r2SCAN+D3(BJ) gives montroydite (HgO) (space group No. 62) an electron effective mass of 1.17 m_e.
DFT-HSE06 gives SnZnNa₂Se₄ (space group No. 121) (at p = 4 GPa) an electron effective mass of 0.42 m_e.
r2SCAN+D4 gives C₁₈H₈N₄O₂ (space group No. 12) (at p = 2 GPa) (remark: doubtful) an electron effective mass of 1.31 m_e.
DFT-HSE06 predicts that CdCN₂ (space group No. 166) (ε_biax = -0.8% in the (0001) plane) has an electron effective mass of 0.65 m_e.
r2SCAN+D3(BJ) predicts that Ge₂H₆O₂S (space group No. 63) has an electron effective mass of 0.78 m_e.
DFT-PBEsol gives TaLiO₃ (space group No. 167) (remark: doubtful) an electron effective mass of 0.62 m_e.
DFT-HSE06 predicts that C₈H₃₂B₆CrO₂ (space group No. 14) (at p = 6 GPa) (remark: not the ground state; doubtful: the run may have ended in a false, metastable or unconverged electronic or spin state) has an electron effective mass of 7.88 m_e.
r2SCAN+rVV10 gives C₆H₈N₂O₃ (space group No. 15) (at p = 6 GPa) an electron effective mass of 2.44 m_e.